Simulation summary

We ran r²SCAN+rVV10 on Nb3PtS6Se2 (space group P3m1) and found that its density of states N(E) averaged over approximately E<sub>F</sub> ± 0.4 eV is 0.431 states/eV per atom.

When the tungsten titanium iridium oxide WTi<sub>2</sub>IrO<sub>8</sub> (space group Cmm2) is calculated with MGGAC, the density of states N(E) averaged over approximately E<sub>F</sub> ± 0.4 eV is 0.218 states/eV per atom.

When the hafnium vanadium sulfide Hf<sub>3</sub>VS<sub>8</sub> (space group R-3m) is calculated with AM05, the density of states N(E) averaged over approximately E<sub>F</sub> ± 0.4 eV is 0.337 states/eV per atom, the spin polarization near the Fermi level is 71.75 % and the maximum local spin moment is 0.964 μB.

When the nickel silicide NiSi (space group C2/c) is calculated with r2SCAN, the density of states N(E) averaged over approximately E<sub>F</sub> ± 0.4 eV is 0.338 states/eV per atom and the energy relative to the Pmmn ordering is 133.8 meV per atom.